Simulation summary

crystal & space group & method & result \\
\hline
MnPt$_5$ & #65 & DFT (r2SCAN) & ρλ figure of merit along the worst transport axis 12.7 ×10⁻¹⁶ Ω m²; current spin polarization 21 % \\
CaY$_3$Pd$_{12}$ & #123 & DFT (r2SCAN) & ρλ figure of merit along the worst transport axis 20.5 ×10⁻¹⁶ Ω m² \\
SrYTe$_2$ & #166 & r²SCAN+rVV10 & ρλ figure of merit along the worst transport axis 30.8 ×10⁻¹⁶ Ω m² \\
Ca5CuZn4 & P4/mmm & DFT (r2SCAN) & ρλ figure of merit along the worst transport axis 13.2 ×10⁻¹⁶ Ω m² \\